First-principles data

formula & space group & case & theory & remark & result \\
\hline
LaCr6S8 & #148 & neutral point defect V_Cr, 30-atom cell, μi = μi(pure element) & DFT (PBEsol) & doubtful & defect formation energy 2.54 eV \\
3R-copper aluminum oxide & - & point defect Ge_Cu, 1 out of 7 & PET-OMAD-S (machine-learned potential) & - & substitution energy 0.57 eV \\
Ga6N5Sb & #6 & - & DFT (r2SCAN) & - & mean density of states in a window of roughly ±0.4 eV centred on EF 0.103 states/eV per atom \\
Sn3PtS4Se4 & #6 & point defect Bi_Sn (next to 3 S and 3 Se), 1 out of 6 & BEEF-vdW & - & substitution energy 1.16 eV \\